DFT results

Q: What does r2SCAN + T-matrix and Boltzmann transport give for the Hf<sub>C</sub> defect in 4H-CSi in P6<sub>3</sub>mc, No. 186 (polytype 4H, h site, charge q = +2, relaxed off-site into a configuration resembling Hf_i–V_C, free-carrier scattering omitted, defect density 1e20/cm³, temperature 300 K, relaxation-time approx.) (remark: this method missed its lab check on dopants that give free carriers; the defect's scattering is probably a little low)?
A: The 50% accumulation frequency of the lattice thermal conductivity is 2.1 THz and the mean free path below which phonons carry 50% of the heat is 1300 nm.